DFT results

Within r2SCAN, Ca15Ge8SiO32 in P1 is found to have a theoretical density of 3.55 g/cm³, a decomposition energy ΔEd (compound minus competing phases) of 31 meV/atom and a cohesion energy of 5.58 eV per atom.
TiRu2Zn2 in I4/mmm was studied in r2SCAN, where its theoretical density equals 9.11 g/cm³, its decomposition energy ΔEd (compound minus competing phases) equals 95 meV/atom, its cohesion energy equals 4.38 eV per atom and its total DOS at the Fermi energy equals 0.84 per eV per atom.
Within r²SCAN+rVV10, TaNi5PoSe in Cmmm is found to have a theoretical density of 9.81 g/cm³, a cohesion energy of 5.01 eV per atom and a total DOS at the Fermi energy of 0.471 per eV per atom.
Bi4O7 in P-1 was studied in r²SCAN+D4, where its theoretical density equals 9.27 g/cm³ and its decomposition energy ΔEd (compound minus competing phases) equals -11 meV/atom.
Within r2SCAN, Al14P8Te9 in P21 is found to have a theoretical density of 3.24 g/cm³, a decomposition energy ΔEd (compound minus competing phases) of 41 meV/atom and a cohesion energy of 3.77 eV per atom.
Sr5Sc12TeSe24 in P-1 was studied in HSEsol, where its theoretical density equals 4.48 g/cm³ and its decomposition energy ΔEd (compound minus competing phases) equals 59 meV/atom.
Within r2SCAN, PdPtHgPb in Cmcm is found to have a theoretical density of 15.04 g/cm³, a cohesion energy of 3.47 eV per atom and a total DOS at the Fermi energy of 0.323 per eV per atom.
Sc2Zr7N10 in P6_3/mmc was studied in r2SCAN, where its theoretical density equals 6.27 g/cm³, its decomposition energy ΔEd (compound minus competing phases) equals 72 meV/atom, its cohesion energy equals 6.93 eV per atom and its total DOS at the Fermi energy equals 0.20 per eV per atom.
K2CuAlAs2 in Ibam was studied in r²SCAN+rVV10, where its theoretical density equals 3.82 g/cm³, its decomposition energy ΔEd (compound minus competing phases) equals 36 meV/atom and its cohesion energy equals 3.18 eV per atom.
clinoenstatite (magnesium metasilicate) in P2_1/c was studied in r2SCAN, where its theoretical density equals 3.21 g/cm³ and its cohesion energy equals 6.05 eV per atom. In the lab, MgSiO3 (P21/c) shows a density of 3.18 g/cm³ (monoclinic).
Within r²SCAN+rVV10, Ag4AlTe2I3 in I-4m2 is found to have a theoretical density of 5.56 g/cm³, a decomposition energy ΔEd (compound minus competing phases) of 62 meV/atom and a cohesion energy of 2.87 eV per atom.
Within r²SCAN+rVV10, NaSr2Zr5Zn14 in R3m is found to have a theoretical density of 5.87 g/cm³, a decomposition energy ΔEd (compound minus competing phases) of 35 meV/atom, a cohesion energy of 2.96 eV per atom and a total DOS at the Fermi energy of 0.44 per eV per atom.
Within r2SCAN, Mg31Zn8RuO40 in P4/m is found to have a theoretical density of 4.45 g/cm³, a decomposition energy ΔEd (compound minus competing phases) of 36 meV/atom and a cohesion energy of 4.93 eV per atom.
LiCu6O8 in Fm-3m was studied in r2SCAN, where its theoretical density equals 4.80 g/cm³, its decomposition energy ΔEd (compound minus competing phases) equals 60 meV/atom, its cohesion energy equals 3.98 eV per atom and its total DOS at the Fermi energy equals 0.23 per eV per atom.
TiW2O6 in P21/c (no spin) was studied in r2SCAN, where its theoretical density equals 8.77 g/cm³ and its cohesion energy equals 6.65 eV per atom.
Within r2SCAN, Rh2InSn2Sb in Fmm2 is found to have a theoretical density of 9.53 g/cm³, a decomposition energy ΔEd (compound minus competing phases) of 98 meV/atom, a cohesion energy of 4.10 eV per atom and a total DOS at the Fermi energy of 0.38 per eV per atom.
YNb3O6 in R-3c was studied in r2SCAN, where its theoretical density equals 6.03 g/cm³ and its cohesion energy equals 7.02 eV per atom.
Ba4InAs3Te in Cmmm was studied in r²SCAN+rVV10, where its theoretical density equals 5.17 g/cm³, its decomposition energy ΔEd (compound minus competing phases) equals 76 meV/atom and its cohesion energy equals 3.93 eV per atom.
Pd2PtSe in Cmcm was studied in r2SCAN, where its theoretical density equals 11.83 g/cm³, its decomposition energy ΔEd (compound minus competing phases) equals 76 meV/atom, its cohesion energy equals 4.25 eV per atom and its total DOS at the Fermi energy equals 0.33 per eV per atom.
Within r2SCAN, Y4Sc3S8 in I4/mmm is found to have a theoretical density of 3.92 g/cm³, a decomposition energy ΔEd (compound minus competing phases) of 26 meV/atom, a cohesion energy of 5.73 eV per atom and a total DOS at the Fermi energy of 0.39 per eV per atom.
Within r2SCAN, BaAg7FeV7F48 in Cm is found to have a theoretical density of 4.05 g/cm³, a decomposition energy ΔEd (compound minus competing phases) of 20 meV/atom and a cohesion energy of 4.19 eV per atom.
Within r2SCAN, GaZr4P2Te4 in P2/m is found to have a theoretical density of 5.93 g/cm³, a decomposition energy ΔEd (compound minus competing phases) of 47 meV/atom, a cohesion energy of 4.90 eV per atom and a total DOS at the Fermi energy of 0.35 per eV per atom.
Within r2SCAN, Sc3Ti3N5 in P2_1/m is found to have a theoretical density of 4.64 g/cm³, a decomposition energy ΔEd (compound minus competing phases) of 43 meV/atom, a cohesion energy of 6.46 eV per atom and a total DOS at the Fermi energy of 0.35 per eV per atom.
Within r2SCAN, Zr32O9N27 in P31m is found to have a theoretical density of 6.70 g/cm³, a decomposition energy ΔEd (compound minus competing phases) of 132 meV/atom, a cohesion energy of 7.12 eV per atom and a total DOS at the Fermi energy of 0.18 per eV per atom.